* the gas-phase abstraction WBr5 + GeH3 → WBr4 + GeH3Br: ωB97X-D3(BJ) W–Br interatomic distance for the bond that reacts in the first reactant 2.39 Å, W-Br Mayer BO (reacting bond, reactant 1) 1.20, Hirshfeld partial charge on the W atom of the first reactant 0.39 e